Simulation summary

Within r²SCAN, the (20-1) surface of Sc2Mn3Ir (space group C2/m) is found to have a surface energy of 1.87 J/m2. Within r2SCAN+rVV10, Bi3AsS3 (space group P2_1/m, monoclinic) is found to have a formation energy of -0.27 eV/atom. Within RPBE, the Cu3Au-type Pt3Sc(111) surface is found to have an adsorption energy of whole CO2 in RPBE of -0.19 eV. the GaIrNb6(210) surface (space group Pm-3, cubic) was studied in r²SCAN, where its surface energy equals 2.49 J/m2. Within r²SCAN, the RhCoV6(211) surface (space group Pm-3, cubic) is found to have a surface energy of 2.97 J/m2. An oxygen interstitial in ordered Cd0.25Zn0.75Se (space group P-43m, cubic) was studied in the study of a defect (r2SCAN, against HSE06's band edges), where its defect's formation energy in mid-gap, under the growth that favours it equals 1.79 eV and its interstitial's formation energy in mid-gap, from its element equals 0.22 eV. In3Rb2 (space group I4/mmm, tetragonal) was studied in r²SCAN, where its formation energy equals -0.27 eV/atom. W23Rh48Ir (space group Pm) was studied in r²SCAN, where its magnetic moment equals 0.00 μB/atom.